compound  method  remark  nearest-neighbor N distance at the lowest-energy site [angstrom]  perpendicular height over the clean surface's highest atom, in the most favorable site [angstrom]  Bader charge at the lowest-energy site [e]  absolute Hirshfeld spin moment of the adatom at its most stable site [μB]
single magnesium atom on the TiN(111) surface capped by a full NH monolayer at the lattice sites of the next nitrogen layer  r2SCAN+rVV10  an idealized termination  2.08  0.27  1.12  0.57
adsorbed W monomer on N-modified Pt(111) (¼ ML N)  r2SCAN+rVV10  the adatom is metastable, as it's lower once it enters or rearranges the surface; the program warned about an electronic state; the added element's arrangement is assumed  1.90  0.73  1.99  0.00
one zinc atom adsorbed on the bare (0001) face of β-phase Si3N4  r2SCAN+rVV10  the adatom is metastable, as it's lower once it enters or rearranges the surface; it lies within the top layers, so is no ordinary adatom; relaxed in another spin state, of nearly the same energy; the surface is metastable, as it has a lower form  2.01  -0.15  1.10  0.06